Computed values

Ca3Mg2Sn4 [C2/m] was studied in r²SCAN, where its calculated energy band gap equals 0.00 eV.
Cs2SrPbCl6 [Fm-3m] was studied in HSE, where its calculated energy band gap equals 5.27 eV.